Calculated properties

Ti4CdCu [Pmmn]; PBEsol; B0: 122 GPa
YGe2TaO8 [I-4m2]; r2SCAN; B0: 206 GPa
MgMnIn4Se7S [Cm]; PET-OMat-S (machine-learned potential); B0: 51 GPa
Sr2SbBr [I41/amd]; r2SCAN; B0: 26 GPa
Sn3Si3N8 [Imm2]; HSE06; B0: 245 GPa
Ca3IrAl3Si2 [P-62m]; PBEsol; B0: 81 GPa
RbCdBiBr5Cl [P1]; PET-OMAD-S (machine-learned potential); B0: 11 GPa
MgIrZn [Imma]; HSE06; B0: 135 GPa
Cd2Hg8Se3STe6 [Pm]; Stillinger-Weber (force field); B0: 47 GPa
Ti3CuAl2 [P2/m]; PBEsol; B0: 126 GPa
MnCuIn2 [P4/mmm]; r2SCAN; B0: 70 GPa
Sc2AlInN4 [Pm]; PBEsol; B0: 151 GPa
Sc3Te [Cmcm]; r2SCAN; B0: 69 GPa
CoPt2Cu [I4/mmm]; PBEsol; B0: 238 GPa
Fe4Pt5Ni4 [I4/m]; PBEsol; B0: 226 GPa
RhCo3 [P63/mmc]; PBEsol; B0: 224 GPa
AlB2As2Sb [P3m1]; PET-OMAD-S (machine-learned potential); B0: 89 GPa
Fe3PdPtNi2 [P-1]; EAM (force field); B0: 162 GPa
CoCu4NiAl6 [P2/m]; MACE-MPA-0 (machine-learned potential); B0: 147 GPa
Hf2Ta3Nb3C8 [C2/m]; PBEsol; B0: 312 GPa
Sc4Ir2Rh [R-3m]; PBEsol; B0: 134 GPa
Pt6Ni5Al [C2/m]; EAM (force field); B0: 205 GPa
BaTa2O6 [C2/m]; MACE-MPA-0 (machine-learned potential); B0: 86 GPa
FePt3Ni4 [Immm]; EAM (force field); B0: 202 GPa